First-principles data

An O atom (bonded to 1 Ga and 3 Zn; 3.80 Å from the defect) at interstitial H (charge +1; as a hydroxyl; nearest metals Zn at 2.5 Å, In at 2.5 Å, In at 2.8 Å, In at 2.9 Å and Ga at 2.9 Å) in amorphous multicomponent oxide with In, Ga and Zn cations in a mole ratio of 3:1:2 was studied in LAK on r²SCAN geometries (remark: such values missed their lab check; a learned potential made the glass), where its quadrupole coupling C_Q of ¹⁷O equals -3.05 MHz.
Within r²SCAN ΔSCF on r²SCAN+rVV10 geometries, a C atom (bonded to 3 H, and to Hf of the surface) of intact adsorbed InMe3 on HfO2(-111) (monoclinic, fluorinated, F coverage 18.3 nm⁻²) (0.76 nm⁻² coverage) (remark: its lab check passed, but had no case like this; the surface is metastable, as it has a lower form; partly dissociated, with a bond stretched by over 18%; at best metastable, as a reacted form is lower; a bond of the surface opens) is found to have a core-level C 1s binding energy (from the vacuum level of the adsorbate-free surface, calibrated to one measured line) of 289.97 eV.
polar orthorhombic (Pca21) HfO2 with Y on 12.5% of the cation sites and compensating vacancies on 3.12% of the O sites, with the dopants filling adjacent cation planes in turn, normal to the polar phase's b axis (stress-free, Hf28Y4O62 cell, uniform polarization reversal with the polar and spacer layers swapping roles) was studied in HSE06 on r²SCAN+rVV10 geometries, where its computed band gap (at the transition state) equals 5.44 eV.
The recoil ejection of MoCl from the surface of initially bare Mo(110), then modified (added Cl: 3.6 per nm²) (kick along the outward normal to the group MoCl as a whole with ligands that it shared with its neighbours, which has 10 Mo-Mo and 2 Cl-Mo bonds to the surface and whose Mo lies 1.92 Å below the highest atom, 0.84 nm² cell at 0 K, one trajectory after a recoil of 9.604 eV) was studied in r²SCAN molecular dynamics, where its gain in potential energy (at 146.63 fs) equals 7.64 eV, its gain in potential energy (at 186.82 fs) equals 7.84 eV and its gain in potential energy (at 235.14 fs) equals 8.23 eV.
Within rev-vdW-DF2, the elementary step SiI3OCH3* → SiI2OCH3* + I* on the Si-terminated (210) surface of HfSi (cell with b < c < a) (remark: this method missed its lab check; an adsorbate has partly split; it probably has a faster way to split) is found to have an activation barrier from the adsorbed reactant of 0.09 eV.
polar orthorhombic Hf0.5Zr0.5O2 (space group 29) with cation-site Tb at 18.8% and compensating O vacancies on 4.69% of the O sublattice (cell and ions relaxed to zero stress, single Hf13Zr13Tb6O61 SQS cell, single-domain state, 1 along the long axis, 3 along P measured from the fluorite phase) was studied in HSE06 (remark: not checked against measurements; the polar phase is strongly distorted; a more distorted form of the stress-free polar phase is lower), where its elastic constant C44 equals 61 GPa, its elastic constant C55 equals 64 GPa and its elastic constant C66 equals 78 GPa.
Within PBEsol, the band of the symmetric N-H stretch of weakly hydrogen-bonded NH2 bonded to Si (one mode per cell) at the reacting site after the step N-H* + Si(nPr)(OMe)3 → N-Si(nPr)(OMe)2* + MeOH on β-Si3N4(0001) (NH2: 6.0 nm⁻², NH: 6.0 nm⁻²) (supercell cross-section 1.5 nm²) (remark: such values missed their lab check in r2SCAN+rVV10; the product may have lower forms) is found to have a harmonic wavenumber of 3390 cm-1.
the second intermediate in the aqueous cleavage of the Si-O bond of Si(OSiH3)(OH)2-OH (a cluster model of SiO2) by F⁻ with NH4⁺ (3 further explicit waters, etchant at 1 mol/L, its parts already together, associative path; at this point: adduct) was studied in ωB97M-V/SMD//B3LYP-D4, where its Si-O Wiberg bond order (bond to the leaving group) equals 0.41, its intrinsic atomic orbital charge on the central Si equals 1.92 e, its intrinsic atomic orbital charge on the leaving O equals -0.75 e and its Si-F Wiberg bond order (new bond) equals 0.50.
a 4-atom Sb cluster on bare RuO2(110) (lowest form found, unreacted with the surface) was studied in PBEsol (remark: the same calculation in r2SCAN+rVV10 missed its lab check; the slab's magnetism may be an artefact), where its binding energy per atom against isolated adatoms (positive if bound) equals 0.43 eV, its energy to detach one atom as an isolated adatom equals 0.50 eV, its binding energy per atom against free atoms (positive if bound) equals 3.55 eV and its energy to split into adsorbed clusters of 2 and 2 atoms equals 0.29 eV.
Within PBEsol, argon replacing rhodium at the pure edge (1/2)⟨110⟩ dislocation in cubic rhodium (Rh) in Fm-3m, #225 (b = 1/2⟨110⟩, line direction ⟨112⟩, slip plane (111), defect spacing of 9.3 Å along the line) is found to have a distance from Ar to its nearest atom (in the bulk) of 2.74 Å and a Löwdin charge of Ar (in the bulk) of 0.33 e.
antipolar orthorhombic (Pbca) ZrO2 co-doped with 6.25 cat.% Si and 6.25 cat.% Sn (σ = 0, single SQS configuration, Zr28Si2Sn2O64) was studied in HSE06 on r²SCAN+rVV10 geometries (remark: not checked against measurements; the monoclinic phase is strongly distorted; a more distorted form of the stress-free monoclinic phase is lower), where its energy relative to the monoclinic phase equals 86.4 meV per formula unit.
Within r²SCAN+rVV10, a C atom (bonded to H and 2 C, and to Cu of the surface) of intact adsorbed hexafluoroacetylacetone (enol) on clean (111) surface of Cu2O (0.81 nm⁻² coverage) (remark: another termination may be more stable; the surface is metastable, as it has a lower form; includes a rearrangement of the slab; at best metastable, as a reacted form is lower) is found to have a bond length C-H of 1.09 Å, a shortest bond length C-C of 1.44 Å, a longest bond length C-C of 1.53 Å, a bond length C-Cu (to the surface) of 1.99 Å and a height above the adsorbate-free surface's top heavy atom of 1.2 Å.
The reaction H(surface) + HBr(g) → Br(surface) + H2(g) on diamond(100)-(2×1), with one H on each dimer atom, after replacing 11.9 H per nm² by Br (1.01 nm^2 surface supercell) was studied in rev-vdW-DF2//r²SCAN+rVV10 (remark: r2SCAN+rVV10 missed its lab check on metals; a rebuilt layer, which a real surface needn't reach), where its mean reaction energy (from zero up to this coverage) equals 1.71 eV and its mean reaction energy (from 7.9 per nm² up to this coverage) equals 3.65 eV.
Within r2SCAN, the H interstitial paired with a Si-site vacancy in quartz (silica) in P3221, #154 (net spin moment: 1 μB for charge -2, 0 μB for charge -3, metastable defect configuration for charge -2) (remark: one charge is never the lowest (negative U); an unsure charge correction; such values missed their lab check) is found to have a relaxation energy (charge -2, from the geometry of charge -3) of 0.80 eV, a Huang Rhys factor (charge -2, from the geometry of charge -3) of 17, an effective phonon energy (charge -2, along the -2/-3 configuration coordinate) of 33 meV, a relaxation energy (charge -3, from the geometry of charge -2) of 1.03 eV, a Huang Rhys factor (charge -3, from the geometry of charge -2) of 20 and an effective phonon energy (charge -3, along the -2/-3 configuration coordinate) of 41 meV.
An Au atom occupying a Zn lattice site in zinc selenide (ZnSe) (M_tot = 2 μ_B at q = +1, M_tot = 1 μ_B at q = 0) was studied in HISS + one-dimensional multiphonon theory with HSE06 coupling (remark: from an extrapolated curve; near or past the s-wave limit, so it only shows fast capture; such values missed their lab check badly, and real capture can be far faster), where its direct multiphonon capture cross-section at 300 K (hole capture at charge 0) equals 4.4e-14 cm².
Within r2SCAN, Cl diffusion in Ir (bulk) (remark: this method missed its lab check) is found to have an energy of the substitutional Cl above the most stable state of Cl there of 0.20 eV and an energy of the pair of substitutional Cl and a vacancy on Ir sites above the most stable state of Cl there of 0.00 eV.
Within r²SCAN+rVV10, a substrate-free Hf0.5Zr0.5O2 film 2 cation layers thick, cut parallel to the (001) plane of the tetragonal P42/nmc crystal (indexed with a = 3.6 Å, b = 3.6 Å, c = 5.2 Å, alternating Hf/Zr layers, coverage of 2 H2O per 26 Å² surface cell on each side) (remark: not checked against measurements; it may have no barrier to the lower form; sensitive to the arrangement of H; only metastable) is found to have a magnitude of the difference between its faces' vacuum levels of 0.50 eV.
Within r2SCAN, an In interstitial in indium phosphide (InP) (energetically preferred configuration in each charge state) is found to have a relaxation volume (charge +3, Fermi level at the valence band top) of 34.3 Å³, a relaxation volume (charge +3, Fermi level at the conduction band bottom) of 75.4 Å³, a slope of the formation energy with tensile biaxial strain in the (001) plane (charge +3, Fermi level at the valence band top) of -133 meV/% and a slope of the formation energy with tensile strain under uniaxial stress along [110] (charge +3, Fermi level at the valence band top) of -66 meV/%.
aniline adsorbed on Si(100)-(2×1), with one Br on each dimer atom (molecular adsorbate, areal density 0.85 nm⁻²) was studied in r²SCAN+rVV10, where its shortest nonbonded distance from adsorbate C to surface Br equals 3.24 Å.
Within binary-encounter-Bethe (BEB) theory on Hartree-Fock orbitals with an ωB97M-V threshold, gaseous CuF(hfac) (name: fluoro(hexafluoroacetylacetonato)copper) (remark: not checked against measurements) is found to have an electron-impact ionization rate coefficient (Maxwellian electrons, kT = 2 eV) of 9e-17 m³/s, an electron-impact ionization rate coefficient (Maxwellian electrons, kT = 3 eV) of 9.4e-16 m³/s, an electron-impact ionization rate coefficient (Maxwellian electrons, kT = 5 eV) of 8.7e-15 m³/s and an electron-impact ionization rate coefficient (Maxwellian electrons, kT = 10 eV) of 6.7e-14 m³/s.
Within r²SCAN+rVV10//rev-vdW-DF2, the reaction Co(Me-amd)2(g) → Co(s) + 2 C2H4(g) + 4 HCN(g) + 3 H2(g) (Me-amd: N,N'-dimethylacetamidinate) (remark: this method missed its lab check, putting depositions too far uphill) is found to have an electronic reaction energy of 7.74 eV, a reaction free energy with each gas at 1 bar (200 °C) of 1.28 eV, a reaction free energy with each gas at 1 bar (300 °C) of 0.16 eV and a reaction free energy with each gas at 1 bar (400 °C) of -0.96 eV.
A Zn atom (neighbours O at 1.93, 2.02 and 2.06 Å; H at 1.63 Å; nearest metal Zn at 3.20 Å; 1.63 Å from the defect) at an O vacancy holding one H (charge -1; as H on metal; the missing O was bonded to 2 In and 2 Zn; nearest metals Zn at 1.7 Å, In at 1.9 Å, Zn at 2.2 Å, In at 2.4 Å and Zn at 3.3 Å) in amorphous multicomponent oxide with In, Ga and Zn cations in a mole ratio of 3:1:1 was studied in HSE06 ΔSCF on r²SCAN geometries (remark: not checked against measurements; a learned potential made the glass; it may ionize in a larger cell; metals trap two of the electrons, and in HSE06 such forms are almost never as stable as charge +1; without the cell's charged background, about 0.2 eV higher per unit of positive charge), where its core-level Zn 2p binding-energy shift (relative to its element's mean in the defect-free film) equals 0.14 eV.
Within PBEsol, a 3-atom Bi cluster on θ-TaN(0001), with a full layer of NH in the places of the next N (unreacted with the surface) (remark: the same calculation in r2SCAN+rVV10 missed its lab check; an idealized termination) is found to have an energy of the heaped or upright form less the flat-lying form of 0.21 eV.
Within HSE06 on r²SCAN geometries, an O atom (bonded to 1 In and 3 Zn; 3.26 Å from the defect) at interstitial H (charge +1; as a hydroxyl; nearest metals Zn at 2.4 Å, Zn at 2.5 Å, Zn at 2.5 Å, Zn at 2.6 Å and Zn at 2.6 Å) in amorphous ternary oxide containing indium and zinc in a mole ratio of 1 to 5 (remark: such values missed their lab check; a learned potential made the glass; includes a lasting rearrangement of the glass) is found to have a quadrupole coupling C_Q of ¹⁷O of -3.11 MHz.
Within TASK, an N vacancy with added 2 H near the interface of Si2N2O on Si(001) (0.2 Å into the Si from interface 1) (remark: one site in one model; one charge is only metastable; the passivant doesn't stay bonded at the defect; the defect moves or rebonds away from this site; the same calculation in HSE06 missed its lab check) is found to have a transition level above valence band of Si (+3/+2) of -0.18 eV, a transition level above valence band of Si (+3/+1) of -0.89 eV and a transition level above valence band of Si (+2/+1) of -1.60 eV.
Within harmonic transition-state theory on rev-vdW-DF2, the surface dissociation step HfNI2* + * → HfNI* + I* on Hf/N-terminated HfN(100) (remark: this method missed its lab check on barriers) is found to have a log10 of the forward rate constant in s⁻¹ (200 °C) of 5.0, a log10 of the forward rate constant in s⁻¹ (300 °C) of 6.4, a log10 of the forward rate constant in s⁻¹ (400 °C) of 7.3 and a log10 of the backward rate constant in s⁻¹ (300 °C, per site at unit coverages) of 9.4.
One Ne atom in amorphous Zr2Al2O7 network (site of lowest insertion energy in one supercell, nearest atom of the unperturbed glass 2.04 Å from its center, tightest contact Ne–O 2.46 Å, thermal motion neglected) was studied in r²SCAN+rVV10 (remark: a learned potential made the glass; bonds of the glass change), where its harmonic wavenumber of the guest with the glass held still (highest mode) equals 270 cm-1, its harmonic wavenumber of the guest with the glass held still (2nd highest mode) equals 190 cm-1 and its harmonic wavenumber of the guest with the glass held still (3rd highest mode) equals 150 cm-1.
gaseous BFBr (name: bromofluoroboron) was studied in binary-encounter-Bethe (BEB) theory on G0W0 levels//ωB97X-D3(BJ) (remark: not checked against measurements), where its electron energy at the peak of the ionization cross section equals 74 eV.
Within HSE06, Ag on Zn's site next to interstitial H in wurtzite ZnO in P63mc (charge +1, spin 1/2, about Cs symmetry, nucleus: Ag with 3 O at 2.02 to 2.17 Å and 1 H at 2.05 Å, part of the defect and with the most spin) (remark: transition-metal guests' couplings missed their lab check; sensitive to the k-mesh; the orbital term is left out, and may be large) is found to have an isotropic ¹⁰⁷Ag hyperfine coupling a of 14.3 MHz and an axial ¹⁰⁷Ag hyperfine coupling b (A∥ = a + 2b) of 25.4 MHz.
Within r2SCAN, a Zn atom (bonded to 4 O; to 5 O without the defect; 2.26 Å from the defect) at an O vacancy (charge 0; the missing O was bonded to 2 Ga and 1 Zn; nearest metals Ga at 1.6 Å, Ga at 1.6 Å, Zn at 2.3 Å, Ga at 2.9 Å and Ga at 3.2 Å) in amorphous Ga-Zn oxide (Ga:Zn = 5:1) (remark: not checked against measurements; a learned potential made the glass; with the core hole its sign may differ) is found to have an initial-state Zn 1s binding-energy shift (relative to its element's mean in the defect-free film) of 0.38 eV and an initial-state Zn 1s binding-energy shift (relative to the same atom without the defect) of 0.60 eV.
surface Al(CH3)3 splitting into Al(CH3)2 and CH3, all adsorbed, on Al/Rh-terminated RhAl(110) precovered with 3.0 PF3 per nm² (cell cross-section 1.01 nm^2) was studied in harmonic transition-state theory on RPBE//rev-vdW-DF2, where its log10 of the backward rate constant in s⁻¹ (300 °C, per site at unit coverages) equals 5.2 and its log10 of the reaction probability per collision from the gas (300 °C, if the layer doesn't block it) equals -10.8.
Within r2SCAN, an O atom (bonded to 4 In; 2.51 Å from the defect) at interstitial H (charge -1; as H on metal; nearest metals In at 1.9 Å, In at 2.0 Å, In at 2.8 Å, In at 3.3 Å and In at 3.6 Å) in amorphous form of In2O3 (remark: such values missed their lab check; a learned potential made the glass; usually not the lowest form at this charge) is found to have a quadrupole coupling C_Q of ¹⁷O of 2.86 MHz and a field-gradient asymmetry η of 0.37.